Compound; Symmetry; Theory; Result
monoclinic SrNp₂S₅; P2₁/c, no. 14; r²SCAN; "average Bader charge of Sr 1.55 e; average Bader charge of Np 2.05 e; average Bader charge of S -1.13 e"
BiAlO3; Pnma; r²SCAN; "effective mass of holes in the b direction 1.2 mₑ; hole effective mass along a 1.4 mₑ; effective hole mass along the crystallographic c axis 4.6 mₑ"